Formula, Symmetry, Method, Remark, E − E_fluorite [meV/atom]
anatase hafnium oxide, -, LDA, doubtful: it includes the strain energy of another functional's geometry, 11.63
thorium dioxide, "I41/amd, No. 141", r2SCAN, -, 263.3
monoclinic zirconia, -, r2SCAN, -, -56.16
CaF2, P4/mmm, r2SCAN, doubtful: it includes the strain energy of another functional's geometry, 249.6
nickel disilicide, "I4/mmm, No. 139", GFN1-xTB (tight binding), doubtful: it relaxed to a cell whose proportions differ from the given one's by over 8%, 161.3
ceria, "I41/amd, No. 141", PBEsol, -, 199.3
SrF2, Pmc21, PBEsol, doubtful: it includes the strain energy of another functional's geometry, 206.3